First-principles data

r2SCAN+rVV10 run on glassy La2O3, reaction La-O + NH3 → La-NH2 + H-O of one molecule with one La-O bond, at one 2.46 Å bond picked as typical, with the attacked La bonded to 7 O, and the leaving O to 4 La at angles of 104°, 106° and 135° to the bond, with the molecule beside it, before it reacts (remark: a learned potential made the glass; other bonds change too) finished: q_Bader(attacked La) = 2.11 e, Bader charge of the leaving oxygen = -1.39 e, Bader charge on the N atom of the molecule = -1.42 e, QTAIM charge of the transferred H atom = 0.46 e
HSE06 ΔSCF on r2SCAN geometries run on cubic BAs, Be–As complex (Be_B–As_B), charge -1, atom: As with 4 As at 2.38 to 2.43 Å, part of the defect (remark: such values missed their lab check; one k-point can split like atoms by about 0.3 eV) finished: change in arsenic 3d binding energy from its perfect-crystal value = -0.67 eV